Computed values

Cr3W2 (C2/m)
functional: rMS-RPBEl
computed VBM–CBM gap: 0.0 eV